Calculated properties

With PBE0@PBE, we obtain for HfSSe [Pm, #6] a calculated Eg^dir of 1.872 eV.
With HSE06@PBE, we obtain for 10H-silicon carbide [P3m1, #156] (+3.6% biaxial strain in the (0001) plane, other dimensions held) a calculated Eg^dir of 4.076 eV. In experiments on unstrained SiC (3C, F-43m), the smallest direct gap is 6.0 eV (298 K).
Calculations on Ca2BiTaO6 [Pmm2, #25] with GW (G₀W₀@PBE) yield a calculated Eg^dir of 3.277 eV.
Calculations on a free-standing 2D crystal of W2S3Se with MS2 yield a calculated Eg^dir of 1.783 eV.